Computed values

- monoclinic Mg₄Ag₂Au₄InGa (space group P2/m): LDA (remark: doubtful: it includes the strain energy of another functional's geometry) formation energy from the elements -0.41 eV per atom
- rhombohedral NaLi₅O₆ (space group R32): r2SCAN+D3(BJ) (remark: doubtful: it includes the strain energy of another functional's geometry) formation energy from the elements -1.48 eV per atom